DFT results

Calculations on GaRu3 (No. 225) with BEEF-vdW yield a total magnetic moment per atom of 0.4 μ_B/atom.
Calculations on Ba3PtPd8 (R-3m) with PET-OMAD-S (machine-learned potential) yield an elastic constant C44 of 37.92 GPa, a Poisson's ratio (Voigt–Reuss–Hill average) of 0.343, a polycrystalline longitudinal sound velocity of 3.765 km/s, an isotropic aggregate VS of 1.839 km/s and a θD from elastic constants of 227.5 K.